amorphous SiO<sub>2</sub> surface with an OH density of 4.1 nm⁻², reaction Ru(tmm)(CO)3 → Ru(tmm)(CO)2* + CO (Ru(tmm)(CO)3 = tricarbonyl(trimethylenemethane)ruthenium) at a full inhibitor layer of 1,3-dimethylimidazol-2-ylidene (bound by IMe + H* → C5H9N2*; 0.7 per nm²), surface cell area 1.45 nm², p = 10 Pa / transition-state theory on HSE06-D3(BJ)//r2SCAN+rVV10 (remark: not checked against measurements; from a constrained structure, not a true saddle; one patch of a glass that a learned potential made; the slab has a lower form; with estimated vibrations) / log10 of net reaction events per site per second at 150 °C, disregarding competing reactions: -14.1 / log10 of net reaction events per site per second at 250 °C, disregarding competing reactions: -11.8 / log10 of net reaction events per site per second at 350 °C, disregarding competing reactions: -10.1
elementary step CHOH* + * → COH* + H* on Ir(111) / rev-vdW-DF2 / d(C–H) at the transition state for the bond being cleaved: 1.19 Å / abs(ν<sub>imag</sub>) at the TS, rigid slab: 71 cm-1 / net adsorbate charge at the transition state from Bader analysis: -0.14 e / E<sub>ZPE</sub>(TS) − E<sub>ZPE</sub>(IS): -0.08 eV
Rh (single atom) / free-standing 1L h-BN with one V_N / RPBE on r2SCAN+rVV10 geometries (remark: not checked against measurements; leaving the opening costs more) / E<sub>a</sub> for penetration of the sheet from above, from the landing site: 4.24 eV / through-sheet diffusion barrier from below, starting at the landing site: 4.25 eV
clean NiSi(010) surface (indexed in Pnma with b as the shortest axis), C atom (bonded to 3 H and C) of intact adsorbed acetic acid, coverage 0.89 × 10¹⁴ cm⁻² / RPBE ΔSCF on r2SCAN+rVV10 geometries (remark: its lab check passed, but had no case like this; the thin slab distorts; the surface is metastable, as it has a lower form; at best metastable, as a reacted form is lower) / binding energy E<sub>b</sub> of the carbon 1s level with respect to the Fermi energy after calibration to one experimental line: 284.79 eV
single W adatom on a 1-ML pseudomorphic Nb overlayer on Mo(110) / r2SCAN+rVV10 (remark: this method missed its lab check on metal adatoms; the added element's arrangement is assumed) / adsorption energy relative to the free atom (negative = bound): -5.397 eV
low-density amorphous InGaZnO<sub>4</sub> (5.24 g/cm³), Ga atom (neighbours O at 1.84, 1.88 and 1.91 Å; nearest metal Zn at 2.68 Å; 1.57 Å from the defect) with the most spin in its sphere at an O vacancy (charge +1; the missing O was bonded to 1 In, 1 Ga and 1 Zn; nearest metals Ga at 1.6 Å, Zn at 2.4 Å, In at 3.3 Å, Zn at 3.3 Å and Zn at 3.4 Å) / LAK on r2SCAN geometries (remark: a learned potential made the glass; this form is never the stable one in HSE06) / l = 0 component of the spin population in the atom's PAW augmentation sphere: 0.131 electrons / p-electron spin moment of the atom within its PAW sphere: 0.109 electrons / d-orbital spin population in the atom's PAW sphere: 0.005 electrons
m-ZrO<sub>2</sub>(-111) hydroxylated with 4.5 bridging OH nm⁻², reaction Ru(tmm)(CO)3 → Ru(tmm)(CO)2* + CO (Ru(tmm)(CO)3 = tricarbonyl(trimethylenemethane)ruthenium) at a full inhibitor layer of 3-hexyne (bound by hexyne + H* → C6H11*; 3.0 per nm²), surface cell area 1.33 nm², p = 10 Pa / transition-state theory on optB88-vdW//r2SCAN+rVV10 (remark: not checked against measurements; from a constrained structure, not a true saddle; the final products' energy is unknown; with estimated vibrations) / log10 of net reaction events per site per second at 150 °C, disregarding competing reactions: -45.2 / log10 of net reaction events per site per second at 250 °C, disregarding competing reactions: -36.7 / log10 of net reaction events per site per second at 350 °C, disregarding competing reactions: -30.9
interstitial H near the interface of HfO2 on Si(001), 3.7 Å into the Si from interface 1, the upper (001) face of Si against HfO2, bonded to 2 Si at charge +1, bonded to 1 Si at charge -1 / HISS (remark: one site in one model; a metastable level in HSE06; the same calculation in HSE06 missed its lab check) / thermodynamic charge-state transition energy (+1/0) from the top of the silicon valence band: 1.08 eV
loss of F⁻ from OsF<sub>4</sub> on gas-phase electron attachment to leave neutral OsF<sub>3</sub> / B2GP-PLYP-D3(BJ)//ωB97X-D3(BJ) (remark: not checked against measurements; a ground state's spin is unsure) / thermodynamic energy threshold E<sub>thr</sub> at 0 K: 0.89 eV
[SiO<sub>2</sub>(C<sub>2</sub>H<sub>3</sub>O<sub>2</sub>)(OH)]²⁻ dianion in the aqueous phase, tetrahedral, singlet, ligand bound by 1 carboxyl O; ligand, in any protonation state: acetate / B3LYP-D4/C-PCM with no outer waters / Si-O(carboxy) bond length: 1.784 Å / Si–O<sub>oxo</sub> distance: 1.585 Å / Si–OH bond length: 1.694 Å
amorphous multicomponent oxide with In, Ga and Zn cations in a mole ratio of 10:1:1, O atom (bonded to 3 In and 1 Zn; 3.75 Å from the defect) at interstitial H (charge -1; as a hydroxyl; nearest metals In at 2.6 Å, In at 2.7 Å, In at 2.7 Å, In at 2.8 Å and In at 2.9 Å) / r²SCAN (remark: such values missed their lab check; a learned potential made the glass; it may ionize in a larger cell; metals trap two of the electrons, and in HSE06 such forms are almost never as stable as charge +1; the sign means little, as η is near 1) / ¹⁷O quadrupole coupling constant (C_Q): 2.87 MHz / EFG asymmetry parameter η: 0.94
La<sub>3</sub>Pd<sub>4</sub>Si<sub>4</sub> (Immm), crystal structure from r²SCAN, cell edges a, b, c in order of increasing length / HSE / a-axis ρ₀λ figure of merit in the constant-mean-free-path approximation: 12.5 ×10⁻¹⁶ Ω m² / b-axis ρ₀λ figure of merit in the constant-mean-free-path approximation: 16.2 ×10⁻¹⁶ Ω m² / ρ₀λ product along c (constant mean free path approximation): 28.8 ×10⁻¹⁶ Ω m² / constant-mean-free-path ρλ (harmonic mean over the three principal axes): 17.0 ×10⁻¹⁶ Ω m²
KHg (P-1), crystal structure from r²SCAN, cell edges a, b, c in order of increasing length / HSE06 + Boltzmann transport with a constant mean free path (remark: the same calculation in r2SCAN missed its lab check; a component's sign depends on the scattering that is assumed; so anisotropic that a polycrystal's value can lie far from the mean) / ordinary Hall coefficient R<sub>0</sub> in the weak-field limit at 295 K, averaged over directions (negative for electron-like carriers): -3.31 ×10⁻¹⁰ m³/C
dissociative electron ionisation of an isolated IrI(CO)2 molecule into Ir(CO)2⁺, atomic iodine and 2 outgoing electrons / ωB97M-V//ωB97X-D3(BJ) (remark: not checked against measurements; a ground state's spin is unsure) / thermodynamic energy threshold E<sub>thr</sub> at 0 K: 11.04 eV
reactant complex (RC) for the ligand-exchange reaction IrF<sub>6</sub> + SiH<sub>3</sub>N(CH<sub>3</sub>)<sub>2</sub> → Ir(N(CH<sub>3</sub>)<sub>2</sub>)F<sub>5</sub> + SiH<sub>3</sub>F in the gas phase, multiplicity = 4 / PBE0-D3(BJ)//ωB97X-D3(BJ) (remark: not checked against measurements; strong spin-orbit coupling is left out) / enthalpy relative to the separated reactants at 298 K: -118.6 kJ/mol
CH2 adsorbed on bare Ge(100), with buckled dimers (p(2×2)), coverage 0.78 per nm², reacted: its C on 2 Ge, inserted into a surface bond, and in the surface 1 Ge-Ge bond opened / HSE06-D3//r2SCAN+rVV10 (remark: the same calculation in r2SCAN+rVV10 missed its lab check; other products may be lower) / reactive adsorption energy relative to the gas-phase molecule (negative = exothermic): -4.18 eV